Compound	Symmetry	System	Theory	Remark	Result
beta-Sn	-	-0.8% biaxial strain in the (100) plane	LAK	-	density of states within about 0.2 eV of the Fermi energy 0.470 states/eV per atom; avg. Fermi velocity v_F 12.73 10⁵ m/s; strain energy E_s 0.944 meV/atom; mean in-plane normal stress in the tension-positive convention -0.640 GPa
AgPd₂Zn	P4/mmm	-	vdW-DF3-opt2	-	density of states within about 0.2 eV of the Fermi energy 0.246 states/eV per atom; avg. Fermi velocity v_F 9.292 10⁵ m/s
AlCo₂Si₂	P-3m1	-	LDA	-	density of states within about 0.2 eV of the Fermi energy 0.290 states/eV per atom
N₂TaTi₃	Imm2	-	mBEEF	doubtful: the average over energy may be far from the value at the Fermi level itself, and can even change the other way	density of states within about 0.2 eV of the Fermi energy 0.512 states/eV per atom
YGeTe	P4/nmm	-	optB88-vdW	-	density of states within about 0.2 eV of the Fermi energy 0.552 states/eV per atom
antiperovskite Co₃InN	-	-	LDA (VWN)	-	density of states within about 0.2 eV of the Fermi energy 0.801 states/eV per atom; spin polarization near E_F -24.66 %; maximum local spin moment 0.737 μB
GaTiV₆	Amm2	-	HSE06	-	density of states within about 0.2 eV of the Fermi energy 0.803 states/eV per atom
CuNiSiSr	P-6m2	-	PBEsol	-	density of states within about 0.2 eV of the Fermi energy 0.473 states/eV per atom; VRH shear modulus G 36.38 GPa; Young's modulus (Voigt–Reuss–Hill average) 94.48 GPa; C11 184.7 GPa; C12 68.24 GPa; C13 28.93 GPa
AuSiY	P6₃mc	-	HSE06	-	density of states within about 0.2 eV of the Fermi energy 0.363 states/eV per atom
Al₃Ni	C2/m	+2% uniaxial strain along [100], other dimensions held	r²SCAN+rVV10	-	density of states within about 0.2 eV of the Fermi energy 0.455 states/eV per atom; avg. Fermi velocity v_F 6.859 10⁵ m/s
GeMoO₂	C2/m	-	r2SCAN	doubtful	density of states within about 0.2 eV of the Fermi energy 0.328 states/eV per atom
BCaCu₂Zn₂	P4/mmm	-	HSE06	-	density of states within about 0.2 eV of the Fermi energy 0.215 states/eV per atom; VRH shear modulus G 43.21 GPa; Young's modulus (Voigt–Reuss–Hill average) 110.8 GPa; C11 194.9 GPa; C12 22.00 GPa; C13 46.19 GPa